## crystalline WZr electrode on a-ZrO2, with 2 interfacial O atoms per nm²
r2SCAN with HSE06 band edges results
remark: a learned potential made the glass; doubtful
ΦBp: 4.158 eV

## Al electrode on a-HfO2
r2SCAN with HSE06 band edges results
remark: a learned potential made the glass; doubtful
ΦBp: 4.463 eV

## Be3In electrode on a-ZrO2
r2SCAN with HSE06 band edges results
remark: a learned potential made the glass; doubtful
ΦBp: 4.221 eV

## a-Y0.6Zn0.4O1.3/GaN stack
r2SCAN with hybrid band edges results
remark: a learned potential made the glass
hole tunneling barrier: 1.215 eV

## a-Mg0.6Al0.4O1.2/4H-SiC stack
r2SCAN with hybrid band edges results
remark: a learned potential made the glass
hole tunneling barrier: 2.837 eV

## a-Hf0.8Dy0.2O1.9/4H-SiC stack
r2SCAN with hybrid band edges results
remark: a learned potential made the glass; 4f levels left out
hole tunneling barrier: 2.206 eV

## NbTi electrode on a-HfO2
r2SCAN with HSE06 band edges results
remark: a learned potential made the glass; doubtful
ΦBp: 4.226 eV

## crystalline HfYN2 electrode on a-HfO2, with 2 interfacial O atoms per nm²
r2SCAN with HSE06 band edges results
remark: a learned potential made the glass; doubtful
ΦBp: 4.27 eV